r2SCAN ΔSCF on r2SCAN+rVV10 geometries predicts that a surface Hf atom (bonded to 6 O; 2.3 Å below the adsorbate-free surface's top heavy atom) beside intact adsorbed Hf(NEtMe)4 on hydroxylated m-HfO₂(1̄11) termination (per nm²: 2.3 terminal OH, 2.3 μ-OH, 2.3 H₂O) (surface coverage 0.76 nm⁻²) (remark: its lab check passed, but had no case like this; at best metastable, as a reacted form is lower; a bond of the surface opens; less sure for a transition metal in a compound) has a Hf 4f7/2 binding energy shift relative to the substrate peak of 0.02 eV, a Hf 4f7/2 initial-state shift vs. the substrate line of 0.00 eV and a final-state component of the Hf 4f7/2 CLS (referenced to the substrate line) of 0.02 eV.